zirconium titanate (ZrTiO4) in C2/m, monoclinic, (100) face, film thickness 10.4 Å by PBE -> average nearest-neighbor distance 1.945 angstrom, film thickness (nucleus to nucleus) 8.719 angstrom, shortest interatomic contact 1.803 angstrom
Ag2In3 in P-3m1, (10-10) surface, 8.1 Å film by PBEsol -> average nearest-neighbor distance 2.785 angstrom, film thickness (nucleus to nucleus) 6.440 angstrom, shortest interatomic contact 2.751 angstrom
MgHg2 in C2/m, (001) surface, 6.8 Å film by PBEsol -> average nearest-neighbor distance 3.016 angstrom, film thickness (nucleus to nucleus) 5.157 angstrom, shortest interatomic contact 3.002 angstrom
Sc2Ge2S5 in P-3m1, sheet, 2 layers by rev-vdW-DF2 -> average nearest-neighbor distance 2.598 angstrom, thickness between the outermost atoms 27.32 angstrom, average spacing between neighboring layers 15.16 angstrom
Ge2SiN4 in P21/m, (010) surface, 6.1 Å film by PBEsol -> average nearest-neighbor distance 1.737 angstrom, film thickness (nucleus to nucleus) 5.127 angstrom, shortest interatomic contact 1.634 angstrom
Na2HgO2 in I4/mmm, tetragonal, (110) face, film thickness 9.8 Å by PBE -> average nearest-neighbor distance 2.131 angstrom, film thickness (nucleus to nucleus) 7.529 angstrom, shortest interatomic contact 1.988 angstrom
palladium ditelluride (PdTe2), (10-10)-cut slab, roughly 10 Å in thickness, outermost Te sites occupied by S by PBEsol -> average nearest-neighbor distance 2.549 angstrom, thickness between the outermost atoms 8.154 angstrom, substituent–host nearest-neighbor distance in the film 2.451 angstrom
manganese selenophosphate (MnPSe3) in C2/m, monoclinic, free-standing 2D crystal, 2L by rev-vdW-DF2 -> average nearest-neighbor distance 2.322 angstrom, thickness between the outermost atoms 10.02 angstrom, average spacing between neighboring layers 6.649 angstrom
TaNbAsP in P3m1, (11-20) surface, 8.4 Å film by PBE -> average nearest-neighbor distance 2.517 angstrom, film thickness (nucleus to nucleus) 7.216 angstrom, shortest interatomic contact 2.447 angstrom
ferroelectric lithium metatantalate in R3c, rhombohedral, (11-20) face, film thickness 5.1 Å by PBEsol -> average nearest-neighbor distance 1.856 angstrom, film thickness (nucleus to nucleus) 4.761 angstrom, shortest interatomic contact 1.798 angstrom
Ti2Mo2CN in I-4m2, tetragonal, (100) face, film thickness 8.5 Å by PBE -> average nearest-neighbor distance 2.024 angstrom, film thickness (nucleus to nucleus) 6.776 angstrom, shortest interatomic contact 1.975 angstrom
HfSiC2 in P3m1, (11-20) surface, 8.4 Å film by r2SCAN -> average nearest-neighbor distance 1.909 angstrom, film thickness (nucleus to nucleus) 7.055 angstrom, shortest interatomic contact 1.781 angstrom
VSi2, (0001) film, about 11 Å thick, with Mo for the outermost V by PBEsol (remark: doubtful) -> average nearest-neighbor distance 2.476 angstrom, thickness between the outermost atoms 8.645 angstrom, substituent–host nearest-neighbor distance in the film 2.436 angstrom
GeSb2STe3 in R3m, rhombohedral, free-standing 2D crystal, layer number N = 1 by rev-vdW-DF2 -> average nearest-neighbor distance 2.888 angstrom, thickness between the outermost atoms 10.63 angstrom, length of lattice vector a 4.154 angstrom
Hf2CN in R-3m, rhombohedral, (10-10) face, film thickness 3.7 Å by LDA -> average nearest-neighbor distance 2.050 angstrom, film thickness (nucleus to nucleus) 3.694 angstrom, shortest interatomic contact 1.971 angstrom
MnFe in P4/mmm, tetragonal, (101) face, film thickness 7.9 Å by PBEsol (remark: doubtful) -> average nearest-neighbor distance 2.306 angstrom, film thickness (nucleus to nucleus) 5.808 angstrom, shortest interatomic contact 2.296 angstrom
titanium(IV) carbide (TiC), (001)-cut slab, roughly 9 Å in thickness, outermost Ti sites occupied by Zr by PBE -> average nearest-neighbor distance 2.153 angstrom, thickness between the outermost atoms 6.813 angstrom, substituent–host nearest-neighbor distance in the film 2.167 angstrom
Ti2NbAl3 in P-3m1, (10-10) surface, 3.9 Å film by PBEsol -> average nearest-neighbor distance 2.669 angstrom, film thickness (nucleus to nucleus) 2.717 angstrom, shortest interatomic contact 2.641 angstrom
epsilon-iron monosilicide in P2_13, cubic, (001) face, film thickness 6.7 Å by PBE (remark: doubtful) -> average nearest-neighbor distance 2.311 angstrom, film thickness (nucleus to nucleus) 5.206 angstrom, shortest interatomic contact 2.300 angstrom
TiCrTe4 in C2/m, monoclinic, free-standing 2D crystal, layer number N = 1 by rev-vdW-DF2 -> average nearest-neighbor distance 2.712 angstrom, thickness between the outermost atoms 3.490 angstrom, length of lattice vector a 3.739 angstrom, b-axis lattice constant 6.250 angstrom
WMoIn2As2 in C2/m, (100) surface, 9.3 Å film by PBEsol -> average nearest-neighbor distance 2.660 angstrom, film thickness (nucleus to nucleus) 10.34 angstrom, shortest interatomic contact 2.581 angstrom
HfTaC2 in R-3m, (11-20) surface, 4.8 Å film by LDA -> average nearest-neighbor distance 2.165 angstrom, film thickness (nucleus to nucleus) 3.146 angstrom, shortest interatomic contact 2.133 angstrom
WGeSi in Cmmm, orthorhombic, (010) face, film thickness 4.0 Å by PBE -> average nearest-neighbor distance 2.573 angstrom, film thickness (nucleus to nucleus) 2.744 angstrom, shortest interatomic contact 2.403 angstrom
NbNi2Al in Fm-3m, (110) surface, 6.3 Å film by r2SCAN -> average nearest-neighbor distance 2.494 angstrom, film thickness (nucleus to nucleus) 4.231 angstrom, shortest interatomic contact 2.450 angstrom